* HfTiC (Fmmm, #69): GGA-PBEsol longitudinal speed of sound in a polycrystal 5.855 km/s, transverse speed of sound in a polycrystal 3.447 km/s, elastic Debye temperature 486.0 K
* Hf2SSeTe2 (Imm2, #44): GGA-PBEsol lowest optical phonon at the zone centre (negative if imaginary) 54.88 cm⁻¹
* Li2YSbTe3Se (Pm, #6): r²SCAN energy of formation -1.11 eV/atom
* BaAlGaB2O7 (R3, #146), +1.2% uniaxial strain along [11-20]: HSE calculated smallest direct gap 6.136 eV
* Mg2Zn3Al (R-3m, #166), +0.8% biaxial strain in the (0001) plane: HSE volume 17.5 Å³/atom
* Hf2TaSe4Te2 (P3m1, #156), +1% uniaxial strain along [1-100], other dimensions held: LDA density of states within about 0.2 eV of the Fermi level 0.396 states/eV per atom
* Mn4Fe2AlPb (I4/mmm, #139): HSE (remark: doubtful) energy of formation 0.07 eV/atom
* LuHTeSe (Pm, #6), on the lattice of YHTeSe: r²SCAN calculated smallest direct gap 1.848 eV
* CaRhGa (P4/nmm, #129): GGA-PBEsol bulk modulus 57 GPa
* TiW2Nb3C3 (R3): vdW-DF3-opt1 volume 13.1 Å³/atom
* FeIr2Al3 (P4/mmm, #123): GGA-PBEsol (remark: without LO-TO splitting) top optical phonon 424 cm-1
* Ba6MgZnSe8 (R32, #155): HSE lowest optical phonon at the zone centre (negative if imaginary) 47.93 cm⁻¹